{"compound": "Ti4 cluster on Ta(110)", "system": "lowest flat-lying form", "method": "r2SCAN+rVV10", "minimum intra-cluster Ti-Ti bond length [Å]": 2.87, "shortest distance to a surface Ta atom [Å]": 2.58, "Q_Bader of the cluster [e]": 1.85, "Σm_Hirshfeld over the cluster atoms (spin only) [μ_B]": 0.0, "cluster–substrate binding energy excluding the relaxation of the detached cluster (positive = bound) [eV]": 14.73}
{"compound": "amorphous TiO2", "system": "reaction Ti-O + H2 → Ti-H + H-O of one molecule with one Ti-O bond, at one 1.92 Å bond picked as typical, with the attacked Ti bonded to 6 O, and the leaving O to 3 Ti at angles of 102° and 160° to the bond", "method": "r2SCAN on r2SCAN+rVV10 geometries", "remark": "not checked against measurements; a learned potential made the glass; the search is unsure in glasses with a metal", "energy of the molecular precursor state relative to the gas-phase molecule plus the empty glass [eV]": 0.48}
{"compound": "amorphous 1:1:2 indium-gallium-zinc oxide", "system": "O atom (bonded to 1 Ga and 2 Zn; 1.70 Å from the defect) at an O vacancy holding two H (charge +2; as one H on metal and a hydroxyl; the missing O was bonded to 1 In and 3 Zn; nearest metals Zn at 2.0 Å, Zn at 2.0 Å, In at 2.1 Å, Zn at 2.4 Å and Zn at 3.6 Å)", "method": "LAK on r2SCAN geometries", "remark": "such values missed their lab check; a learned potential made the glass", "¹⁷O quadrupolar coupling constant C_Q [MHz]": -4.65}
{"compound": "hydroxylated monoclinic ZrO₂ (1̄11) surface with a bridging OH density of 4.5 nm⁻²", "system": "reaction O-H* + HfCl4 → O-HfCl3* + HCl at a full inhibitor layer of trimethoxy(propyl)silane (bound by Si(nPr)(OMe)3 + H* → SiC5H13O2* + CH4O; 2.3 per nm²), 1.33 nm² cell", "method": "HSE06-D3(BJ)//r2SCAN+rVV10", "remark": "not checked against measurements; other bonds change too", "transition-state level, with the zero of energy at the separated reactants [eV]": 0.65, "ΔE‡ (from the adsorbed state) [eV]": 1.21, "E_TS(inhibited) − E_TS(uninhibited), each at its best site [eV]": 3.45, "adsorbed-product state energy with respect to the isolated reactants [eV]": 0.54, "net reaction energy with reactants and products at infinite separation [eV]": -0.12}